Calculated properties

near-interface O interstitial at Al₂O₃ on GaN(0001), 5.1 Å on the Al₂O₃ side of interface 2 (N-face GaN(0001̄)/a-Al₂O₃), bonded to 2 Al + 1 O at charge 0 and to 3 Al at charge -2 by HISS (remark: one site in one model; a metastable level in HSE06; the defect moves or rebonds away from this site; its depth differs with its charge; the same calculation in HSE06 missed its lab check) => Et − Ev (0/-1), GaN 1.88 eV, Et − Ev (-1/-2), GaN 1.27 eV
hydroxylated α-Al2O3(0001), with 15.3 bridging OH per nm², surface O atom (bonded to 2 Al, and to Al of the adsorbate; accepting an H bond from O; 0.1 Å below the adsorbate-free surface's top heavy atom) beside the adsorbed product of the step O-AlMe(OiPr)* + O3 → O-Al(OiPr)(OOOMe)* (earlier: AlMe2(OiPr) monomer binds at O-H and loses Me as CH4), coverage 0.73 per nm² by HSE06 ΔSCF on r²SCAN+rVV10 geometries (remark: its lab check passed, but had no case like this; the product may have lower forms) => binding energy Eb of the oxygen 1s level with respect to the vacuum level of the surface without adsorbates (calibrated to one measured line) 533.82 eV, EB(O 1s) − EB(substrate O 1s) -0.34 eV
the reaction Ru(PhEt)(chd)* → Ru(PhEt)* + chd* on Ru(10-11), PhEt: ethylbenzene, chd: 1,3-cyclohexadiene by r²SCAN+rVV10//rev-vdW-DF2 (remark: the same calculation in rev-vdW-DF2 missed its lab check; only an estimate, as no saddle converged) => transition-state energy referenced to the vapour-phase reactant -0.35 eV
gaseous MnCp(CO)2(PH3), name: dicarbonyl(cyclopentadienyl)(phosphine)manganese by B2GP-PLYP-D3(BJ)//ωB97X-D3(BJ) (remark: not checked against measurements; another form is lower in this method; spin-contaminated; an electronic state is unsure) => vertical photodetachment energy of the anion (loosely associated fragments) 1.77 eV
gas-phase negative ion formation via e⁻ + ZrF₄(CO) → ZrF₃(CO) + F⁻ by CCSD(T)//ωB97X-D3(BJ) (remark: not checked against measurements) => thermochemical threshold Eth(0 K) 3.31 eV
the reaction SiF(CH3)3* → SiF(CH3)2* + CH3* on W(110) by harmonic transition-state theory on RPBE//rev-vdW-DF2 (remark: a lower path, on which other bonds change too, may exist; only an estimate, as no saddle converged) => log10 of the reverse rate constant in s⁻¹ at 300 °C, per site at unit coverages -6.0, log10 γ at 300 °C, γ = reaction probability per gas-surface collision -20.5
transition state for diffusion of O into the Si/Ti-terminated C54-TiSi2(131) surface, axes a < b < c, the most weakly bound atom of an adsorbed layer of 5.4 O atoms/nm² (4 per cell), with the others left on the surface, between its most stable site on the surface and that up to 2.15 Å deep by rev-vdW-DF2 (remark: the saddle leads to a state with another adatom moved) => maximum host-atom displacement induced by all O atoms in the cell 0.97 Å, host deformation energy E_def (per cell, all O atoms combined) 1.97 eV
adsorbed Si₃H₈ splitting into adsorbed SiH₃SiH₂ and adsorbed SiH₃ on the Si-terminated (110) facet of Mo₃Si, precovered with 3.7 N(CH₃)₂ nm⁻², cell cross-section 1.35 nm^2 by rev-vdW-DF2 (remark: this method missed its lab check on clean surfaces' barriers; the layer rearranges into a higher form than its reference, and a lower one may exist; an adsorbate has partly split; the search may have missed a lower arrangement of the layer) => transition-state energy relative to the adsorbed reactant 0.31 eV, transition-state energy relative to the separately adsorbed products 1.07 eV
Mo(111) with one Mo atom 2.5 Å below the surface replaced by Ni by BEEF-vdW on rescaled rev-vdW-DF2 geometries (remark: the same calculation in rev-vdW-DF2 missed its lab check on pure metals) => E_f(Ni_Mo) referenced to solid Mo and FM bulk Ni 0.94 eV, segregation energy relative to the equivalent site 5.2 Å below the surface (negative if this site is favored) -0.05 eV
the reaction NiCl2* → NiCl* + Cl* on Al/Ni-terminated NiAl(110) precovered with 7.5 CH3 per nm², 0.94 nm² cell by harmonic transition-state theory on optB88-vdW//rev-vdW-DF2 (remark: the same calculation in rev-vdW-DF2 missed its lab check on clean surfaces' barriers; the layer rearranges into a higher form than its reference, and a lower one may exist; the layer has a lower arrangement that the search missed; the saddle has no imaginary mode on a rigid slab; the barrier may be too low, as DFT didn't follow the whole path) => log10 of the forward rate coefficient in s⁻¹ at 200 °C 6.3, log10 of the forward rate coefficient in s⁻¹ at 300 °C 7.4, log10 of the forward rate coefficient in s⁻¹ at 400 °C 8.2
rhombohedral lanthanum aluminium oxide, Si interstitial, in the lowest-energy configuration along its migration path by hybrid DFT (HSE06) (remark: rough, as the host's stress is far from linear; depends on the cell's size; a rival form or path lies close; not checked against measurements) => relaxation volume of the defect with charge 0 23.3 Å^3
product complex of the vapor-phase ligand redistribution NbF₅ + SiCl(CH₃)₃ → NbClF₄ + SiF(CH₃)₃, multiplicity: singlet by ωB97M-V//ωB97X-D3(BJ) (remark: not checked against measurements) => ΔH(298 K) relative to separated reactants -66.6 kJ/mol
m-zirconium(IV) oxide, Fe replacing Zr, charge -2, spin 2, about C1 symmetry, nucleus: O with 2 Zr at 1.96 to 2.07 Å and 1 Fe at 2.09 Å, 2.09 Å from the atom with the most spin by hybrid DFT (HSE06) => ¹⁷O hyperfine coupling (Axx + Ayy + Azz)/3 -10.6 MHz, ¹⁷O anisotropic hfi parameter (A∥ − a)/2 -1.73 MHz, oxygen-17 quadrupole coupling constant (QCC) 0.38 MHz, η 0.32, atomic spin population (Voronoi partitioning) 0.037 electrons, site-projected net spin of s character (PAW sphere) 0.005 electrons
4H-SiC(0001) surface with every top-layer Si capped by one H, after 12.2 H per nm² are exchanged for Cl, reaction H(surface) + 1/2 Cl2(g) → Cl(surface) + 1/2 H2(g), 0.98 nm^2 surface supercell by HSE06//r²SCAN+rVV10 (remark: r2SCAN+rVV10 missed its lab check on metals; a rebuilt layer, which a real surface needn't reach; on the hexagonally stacked one of this polytype's two terraces) => average ΔE of reaction over the coverage range from zero to the present coverage -1.19 eV
C_i near the Al₂O₃/4H-SiC(0001) interface, 4.0 Å into the amorphous Al2O3 from interface 2, the C face, (000-1), of 4H-SiC against Al2O3, bonded to 1 Al + 2 O at charge +2, bonded to 5 Al at charge -4, Fermi level at the VBM of 4H-SiC, against graphite by DFT (r2SCAN) (remark: one site in one model; not converged with the cell's size; not checked against measurements) => defect formation energy in charge state +2 2.47 eV, defect formation energy in charge state +1 3.05 eV
H-terminated Si(001)-(2×1), reaction GeH3(g) + H* → GeH4(g) (abstraction by a radical) at a surface Ge atom next to Ge, slab area 2.36 nm² per cell by RPBE//r²SCAN+rVV10 (remark: not checked against measurements) => ΔE_rxn (separated reactants → separated products) -0.59 eV, reaction energy ΔEr before product desorption, referenced to the separated reactants -0.42 eV, desorption energy of the gas-phase product -0.17 eV